When the etch step (*Si)2(*SiH)Si(OH) + HBr(g) → (*Si)2SiBr(OH) + *SiH2 (HBr breaking the Si-Si dimer bond) on Si(100)-(2×1) with one OH and one H on each dimer, all OH on the same side of the dimer row (1.18 nm² cell) is calculated with r²SCAN+rVV10, the r(Si-Br) at the TS, bond formed is 3.33 angstrom, the r(Si-H) at the TS, bond formed is 1.75 angstrom, the Br-H separation at the saddle point (bond broken in the reaction) is 1.96 angstrom, the Si-Si distance at the transition state, a bond that the reaction breaks is 2.84 angstrom and the lower bound on the magnitude of the transition-state imaginary frequency is 528 cm^-1.